Computed values

At the LAK on r2SCAN geometries level, an O atom (bonded to 1 In, 1 Ga and 2 Zn; to 1 In, 1 Ga and 1 Zn without the defect; 3.05 Å from the defect) at an O vacancy (charge +2; the missing O was bonded to 2 In and 1 Ga; nearest metals Ga at 2.0 Å, In at 2.4 Å, Zn at 2.8 Å, Ga at 2.8 Å and In at 2.8 Å) in low-density amorphous InGaZnO4 (4.75 g/cm³) (remark: such values missed their lab check; a learned potential made the glass; includes a lasting rearrangement of the glass) shows a ¹⁷O QCC (C_Q) of -2.44 MHz.